Computed values

Compound	Symmetry	Method	Largest atomic spin magnetic moment [Bohr magnetons]
Ba3NiTa2O9	P-3m1	r2SCAN meta-GGA	1.699
Na4V3MnO8	P-1	PBE+U	3.900